Formula	Space group	Case	Method	Remark	Surface energy γ [J/m2]	lab value
ordered Hf0.5Ti0.5Si	P21/m	(010) face, 3.7 Å thick film	DFT (PBE)	-	1.9	-
TiNiSi4	R-3m	(11-20) face, 7.3 Å thick film	vdW-DF-cx	doubtful: it includes the strain energy of another functional's geometry	1.8	-
ordered CdS0.2Te0.8	R3m	(11-20) face, 9.2 Å thick film	DFT (PBE)	-	0.2	-
IrCuAl2	Cmme	(110) surface, 10.8 Å film	r2SCAN meta-GGA	-	1.8	-
rock-salt hafnium nitride	Fm-3m	(001) face, 9.1 Å thick film	RPBE	doubtful: it includes the strain energy of another functional's geometry	1.4	-
InGaAl2N4	I-4	(100) face, 11.5 Å thick film	DFT (PBE)	-	2.4	-
alpha-Zr	P63/mmc	(0001) surface, 10.3 Å film	PET-OMat-S (machine-learned potential)	-	1.8	Zr (α (hcp), P63/mmc): mean surface energy 1.9 J/m²
FeCoB	Ima2	(010) surface, 5.0 Å film	PET-OMat-S (machine-learned potential)	-	3.2	-
MgZnSSe	P3m1	(11-20) face, 8.1 Å thick film	MACE-MPA-0 (machine-learned potential)	-	0.3	-
WTiO4	Cmmm	(100) face, 13.3 Å thick film	r2SCAN meta-GGA	-	0.9	-
Ga2NAs	P3m1	(11-20) face, 5.4 Å thick film	PET-OMAD-S (machine-learned potential)	-	0.4	-
SnSi2	I4/mmm	(110) face, 4.7 Å thick film	vdW-DF-cx	-	0.7	-